First-principles data

HfZrNbVN$_4$ [P1] / r2SCAN meta-GGA / heat of formation -1.5 eV/atom
strontium tin oxide Sr$_2$SnO$_4$ [P4$_2$/ncm] / HSE06 hybrid DFT / heat of formation -2.5 eV/atom
ordered Mg$_{0.5}$Zn$_{0.5}$Te [Pmn2$_1$] / HSE06 hybrid DFT / heat of formation -0.8 eV/atom
intermetallic BaMgAg [P4/nmm] / SevenNet-l3i5 (machine-learned potential) / heat of formation -0.2 eV/atom
Ti$_2$Nb$_2$CN$_3$ [P4/mmm] / GGA-PBEsol / heat of formation -1.4 eV/atom
Sb$_2$CrS$_6$ [C2/m], free-standing 2D crystal, 1 layer / BEEF-vdW (remark: doubtful: it includes the strain energy of another functional's geometry) / heat of formation -0.3 eV/atom
intermetallic Mg$_6$LaCu$_2$ [P4/mmm] / AM05 (remark: doubtful: it includes the strain energy of another functional's geometry) / heat of formation 0.0 eV/atom
AgBC$_4$PN$_3$ [R3m] / PET-MAD-S 1.6 (machine-learned potential) / heat of formation 0.4 eV/atom
intermetallic Mn$_5$Ir [P$\bar{6}$2m] / DFT-LDA (remark: doubtful: it includes the strain energy of another functional's geometry) / heat of formation -0.1 eV/atom
TiMo2Si3Ge3 [C2] / PET-OMat-S (machine-learned potential) / heat of formation -0.3 eV/atom
strontium cobalt antimonide SrCo$_2$Sb$_2$ [I4/mmm] / BEEF-vdW (remark: doubtful: it includes the strain energy of another functional's geometry) / heat of formation -0.3 eV/atom
In$_3$GaAl$_2$N$_3$AsP$_2$ [P1] / PET-OMat-S (machine-learned potential) / heat of formation -0.2 eV/atom
platinum selenide PtSe$_2$ [Pa$\bar{3}$] / GGA-PBEsol / heat of formation -0.2 eV/atom
Cu3Si2 [R-3m] / r2SCAN+D4 / heat of formation 0.1 eV/atom
vanadium telluride V$_3$Te [Pm$\bar{3}$n] / SCAN (remark: doubtful: it includes the strain energy of another functional's geometry) / heat of formation -0.2 eV/atom
BiSbSeTe$_2$ [Cm], free-standing 2D crystal, 1 layer / r2SCAN+D3(BJ) / heat of formation -0.2 eV/atom
IrNiSe4 [C2/m], sheet, 1 layer / r2SCAN-L (remark: doubtful: it includes the strain energy of another functional's geometry) / heat of formation -0.2 eV/atom
hafnium niobium carbide Hf$_2$Nb$_7$C$_6$ [P1] / GGA-PBEsol / heat of formation -0.7 eV/atom
ordered Al$_{0.5}$Ga$_{0.5}$BiS$_2$ [C2/m] / GGA-PBEsol / heat of formation -0.6 eV/atom
AgAu3Sb [C2/c] / vdW-DF-cx / heat of formation 0.1 eV/atom
intermetallic Sr$_2$IrPtSn$_4$ [Amm2] / WC (remark: doubtful: it includes the strain energy of another functional's geometry) / heat of formation -0.7 eV/atom
Cd$_2$Hg$_4$S$_3$Se$_3$ [Cm] / optPBE-vdW / heat of formation -0.3 eV/atom
BiSb5Se6Te3 [Cm] / r2SCAN+D3(BJ) / heat of formation -0.2 eV/atom
Cd$_2$OSe [I$\bar{4}$2d] / DFT-LDA (remark: doubtful: it includes the strain energy of another functional's geometry) / heat of formation -0.8 eV/atom